Calculated properties

At the r2SCAN level, an O atom (bonded to 2 In and 2 Zn; 3.24 Å from the defect) at an O vacancy (charge 0; the missing O was bonded to 2 In and 2 Zn; nearest metals Zn at 1.5 Å, In at 1.9 Å, In at 2.4 Å, Zn at 2.6 Å and Zn at 3.0 Å) in amorphous In-Zn-O with In:Zn = 1:3 (remark: such values missed their lab check; a learned potential made the glass; it may ionize in a larger cell; includes a lasting rearrangement of the glass) shows a ¹⁷O quadrupole coupling constant (C_Q) of 1.19 MHz and an EFG asymmetry parameter η of 0.69.

At the HSE06 on r2SCAN geometries level, an O atom (bonded to 1 Ga and 2 Zn; 2.94 Å from the defect) at an O vacancy holding one H (charge -1; as H on metal; the missing O was bonded to 2 In and 1 Ga; nearest metals Ga at 2.0 Å, In at 2.6 Å, In at 2.9 Å, Ga at 2.9 Å and Zn at 3.3 Å) in low-density amorphous InGaZnO₄ (5.53 g/cm³) (remark: such values missed their lab check; a learned potential made the glass; metals trap two of the electrons, and in HSE06 such forms are almost never as stable as charge +1; the sign means little, as η is near 1) shows a ¹⁷O quadrupole coupling constant (C_Q) of 3.77 MHz.

According to HSE06 on r2SCAN geometries, an O atom (bonded to 4 In; 2.59 Å from the defect) at interstitial H (charge -1; as H on metal; nearest metals In at 1.8 Å, In at 2.0 Å, In at 2.5 Å, In at 3.3 Å and In at 3.7 Å) in amorphous In2O3 (remark: such values missed their lab check; a learned potential made the glass; usually not the lowest form at this charge) has a ¹⁷O quadrupole coupling constant (C_Q) of -2.25 MHz.

According to LAK on r2SCAN geometries, an O atom (bonded to 1 In, 1 Ga and 1 Zn; 3.11 Å from the defect) at an O vacancy holding one H (charge +1; as H on metal; the missing O was bonded to 3 In and 1 Zn; nearest metals In at 1.9 Å, In at 2.2 Å, In at 2.3 Å, Ga at 3.5 Å and Zn at 3.5 Å) in In-Ga-Zn oxide (amorphous, 2:1:1 metal atomic ratio) (remark: such values missed their lab check; a learned potential made the glass; includes a lasting rearrangement of the glass) has a ¹⁷O quadrupole coupling constant (C_Q) of 4.76 MHz.